Computed values

## PtNiGeSi (Pmn2$_1$, No. 31)
DFT-PBE results
density of states within about 0.2 eV of the Fermi level: 0.285 states/eV per atom

## YZrPt$_4$ intermetallic (F$\bar{4}$3m, No. 216), pressurized to 10 GPa
SevenNet-l3i5 (machine-learned potential) results
volume: 17.6 Å³/atom

## BN, 2D slab, biaxial in-plane strain ε = +0.8%
DFT-PBE results
ionization potential: 5.84 eV

## NbMo$_2$ intermetallic (P$\bar{3}$m1, No. 164)
DFT (r2SCAN) results
formation energy: -0.09 eV/atom

## Ta2Hf3Si (P63/mmc)
DFT (LDA) results
calculated band gap: 0.00 eV

## sodium yttrium fluoride NaYF$_4$ (R$\bar{3}$m, No. 166), [0001] axis strained uniaxially by +0.5%
PET-MAD-S 1.6 (machine-learned potential) results
lowest optical phonon at the zone centre (negative if imaginary): 112.5 cm⁻¹

## ordered Ge$_{0.5}$Si$_{2.5}$N$_4$ (Pm, No. 6), -0.5% equibiaxial strain in (010)
GFN1-xTB (tight binding) results
energy relative to the unstrained cell: 0.697 meV/atom
mean in-plane stress, positive in tension: -1.941 GPa

## ordered Si$_{0.5}$Sn$_{0.5}$ (P6$_3$mc, No. 186)
LAK results
energy relative to the I-4m2 structure: -495.8 meV/atom

## PdCuSn$_2$ intermetallic (Pnnm, No. 58)
WC results
density of states within about 0.2 eV of the Fermi level: 0.361 states/eV per atom

## Ge5C3 (Pm)
GFN1-xTB (tight binding) results
density of states within about 0.2 eV of the Fermi level: 0.024 states/eV per atom

## lanthanum yttrium oxide LaYO$_3$ (P3m1, No. 156)
DFT-PBEsol results
calculated smallest direct gap: 4.362 eV

## rhombohedral InSe
optB88-vdW results
elastic constant C44: 9.32 GPa
Poisson's ratio (Hill average): 0.276